Computed values

Ti2CAs (R-3m, no. 166), (11-20)-oriented surface, 4.8 Å slab
functional: DFT-r2SCAN
E_surf: 2.04 J/m²

Cd2HgSSe2 (Cmc21, no. 36), (010)-oriented surface, 11.0 Å slab
functional: DFT-r2SCAN
E_surf: 0.28 J/m²

Fe2Pt3 (Fdd2, no. 43), (100)-oriented surface, 4.6 Å slab
functional: DFT (LDA)
remark: doubtful: it includes the strain energy of another functional's geometry
E_surf: 2.21 J/m²

MgY2 (P4/mmm, no. 123), (110)-oriented surface, 10.3 Å slab
functional: mBEEF
remark: doubtful: it includes the strain energy of another functional's geometry
E_surf: 0.93 J/m²